Computed values

When Cu_Zn in SrMgZn (space group P-6m2) (1 in every 12 substituted) is calculated with HSE, the average DOS within approximately ±0.4 eV of the Fermi level is 0.629 states/eV per atom.